DFT results

We ran r2SCAN on Sc₄Ag₂MgCu (C2/m, monoclinic) (2 + 2 superlattice) and found that its formation enthalpy is -0.20 eV atom⁻¹.
When LaNiSiN (P4/nmm, tetragonal) is calculated with SevenNet-0 (machine-learned potential), the formation enthalpy is -0.97 eV atom⁻¹.
When FeRuNi₂Au₄ (P4mm, tetragonal) (2 + 2 superlattice) is calculated with PBEsol, the density ρ is 15.49 g/cm3, the mean NN distance is 2.580 Å, the unit-cell edge length a is 2.741 Å, the lattice parameter c is 30.30 Å, the avg. distance from Fe to its 12 NNs is 2.627 Å and the avg. distance from Ru to its 12 NNs is 2.685 Å.
When SrSb₂ (P2₁/m, monoclinic) is calculated with r2SCAN, the formation enthalpy is -0.80 eV atom⁻¹.
When AgCu₃Au₃In (P6̄m2, hexagonal) (1 + 1 superlattice) is calculated with PBEsol, the atomic volume is 15.5 A^3/atom.
When FePdNi4 (P-3m1) (1 + 1 superlattice) is calculated with MACE-MPA-0 (machine-learned potential), the formation enthalpy is 0.05 eV atom⁻¹.
When TaAgCu₂ (I4/mmm, tetragonal) is calculated with r2SCAN, the density ρ is 12.10 g/cm3, the mean NN distance is 2.647 Å, the unit-cell edge length a is 4.323 Å, the lattice parameter c is 6.109 Å and the avg. distance from Ag to its 12 NNs is 2.783 Å.
We ran LAK on HfVNi₂Ge₂ (Pmm2, orthorhombic) (1 + 1 superlattice) (remark: doubtful: it includes the strain energy of another functional's geometry) and found that its formation enthalpy is -0.34 eV atom⁻¹.
When YInCO (P63mc) is calculated with r2SCAN, the formation enthalpy is -1.37 eV atom⁻¹.
We ran HSEsol on NiO (P4₂/mmc, tetragonal) and found that its computed energy gap is 2.17 eV. In the lab, NiO (rock-salt) shows a band gap of 4.0 eV (approximate).
We ran PET-OMat-S (machine-learned potential) on MnCo₃Al₂Ga₂ (P4mm, tetragonal) (2 + 2 superlattice) and found that its formation enthalpy is -0.38 eV atom⁻¹.
When SrCaAu₂Zn₂ (Pmc2₁, orthorhombic) (1 + 1 superlattice) is calculated with PBEsol, the formation enthalpy is -0.58 eV atom⁻¹.
When Ta₆WIr₅ (Cmmm, orthorhombic) is calculated with HSE06, the DOS within ~0.4 eV of EF is 0.662 states/eV per atom.
When NbMo₂Al (P4/mmm, tetragonal) is calculated with PBEsol, the atomic volume is 15.6 A^3/atom.
When Mg₄Y₆AlZn (P2/m, monoclinic) (1 + 1 superlattice) is calculated with LDA, the DOS within ~0.4 eV of EF is 0.956 states/eV per atom.
We ran OFR2 on MoAsP (Pca2₁, orthorhombic) (2 + 2 superlattice) (remark: doubtful: it includes the strain energy of another functional's geometry) and found that its formation enthalpy is -0.38 eV atom⁻¹.